First-principles data

r²SCAN run on Ta₅Ir₃O [P6₃/mcm, No. 193], (10-11)-oriented surface finished: surface energy = 2.5 J/m²
r²SCAN run on CaAs₂O₆ [C2/c, No. 15] finished: lattice thermal conductivity in its best direction at 300 K by the Boltzmann equation in r2SCAN = 3.55 W/(m K)